Calculated properties

Crystal & Symmetry & System & Functional & Remark & Result \\
\hline
HN(CH3)2/Mo(110) & - & - & RPBE//rev-vdW-DF2 & the same calculation in rev-vdW-DF2 missed its lab check on binding energies & ΔG_ads (harmonic approximation, 200 °C, 10 Pa) 0.80 eV; ΔG_ads (harmonic approximation, 300 °C, 10 Pa) 1.05 eV; ΔG_ads (harmonic approximation, 400 °C, 10 Pa) 1.30 eV \\
Si(OH)3–N(CH3)2 + H2O (aqueous Si–N cleavage, SiCN cluster model) & - & associative pathway in pure water, 3 extra explicit H2O & B3LYP-D4/C-PCM & this method missed its lab check; ωB97M-V's Si-N barriers are far below those from measured etch rates & ΔG at 25 °C from the lower to the upper of the two points defining the ωB97M-V barrier 47.4 kJ mol⁻¹ \\
ZnO & P63mc & (10-10) IDB*, ε_⊥ = −3% (tension positive), energies as enthalpies at the resulting constant normal stress, period 30 Å & r2SCAN & not checked against measurements; a shift away from the gap comes only from the repetition & calculated narrowing of the energy gap E_g -0.010 eV; valence band edge shift with respect to the perfect crystal 0.003 eV; CBM shift relative to the perfect crystal 0.013 eV \\
tungstenite (WS2) & P63/mmc & Au_W & G0W0 from r2SCAN + r2SCAN+rVV10 relaxation energies & spin-orbit coupling matters here, and is left out; less sure for a partly filled d or f shell; not converged with the cell's size; not checked against measurements & trap level E_t − E_v (0/+) 0.06 eV; trap level E_t − E_v (-/0) 0.63 eV \\